Simulation summary

crystal & space group & theory & bulk over shear modulus & longitudinal sound speed [km/s] & transverse sound speed [km/s] & mean sound speed [km/s] & Debye temperature [K] & minimum lattice thermal conductivity [W/(m K)] \\
\hline
CuSb6O8(SO4)2 & P-1 & r2SCAN+rVV10 & 2.07 & 3.80 & 2.06 & 2.30 & 281 & 0.74 \\